Compound, Symmetry, System, Functional, Remark, Result
La5Ag4Zn, P4/mmm, "(100) slab, Ag2Zn (out of Ag4Zn) termination above 5 La", r²SCAN, -, E_vac − E_F 3.7 eV
Mn5Si3-type pentatitanium trisilicide, -, isolated La solute atom, r²SCAN, it replaces Ti; with a chemical potential of -0.71 eV for the replaced atom, E_sol relative to the pure solute element 1.77 eV